Formula	Symmetry	Theory	Remark	Mixing enthalpy with respect to C2/m Ba2Ag2Se3 and C2/m Sr2Ag2Se3 [meV per atom]
Ba3SrAg4Se6	Cm	HISS+SOC	doubtful: it includes the strain energy of another functional's geometry	-8.479